Computed values

At the AM05 level, ordered Rb₀.₅Na₂.₅As (P3m1, trigonal) shows a calculated band-gap energy of 0.00 eV. At the TM level, VCrGe₂O₈ (Imm2, orthorhombic) shows a calculated band-gap energy of 0.00 eV. According to r²SCAN, Ba₂GaAsP (1 0 0) (Pmmn, orthorhombic) (slab thickness = 8.6 Å) has a calculated band-gap energy of 1.18 eV. At the SG4 level, Ag₈Al (0 0 1) (I4/mmm, tetragonal) (slab thickness = 6.1 Å) shows a calculated band-gap energy of 0.00 eV. According to HSE06, CaGa₂Al₂ (1 0 0) (P4/nmm, tetragonal) (slab thickness = 8.6 Å) has a calculated band-gap energy of 0.00 eV. According to HSE06, TiCoAl (1 0 0) (I4mm, tetragonal) (slab thickness = 8.5 Å) has a calculated band-gap energy of 0.00 eV. At the HSE06 level, the (110) surface of SrLa2Ag (P4mm) (5.3 Å film) shows a calculated band-gap energy of 0.00 eV. At the r²SCAN+D3(BJ)-ATM level, ThOI2 (R3m) shows a calculated band-gap energy of 1.89 eV.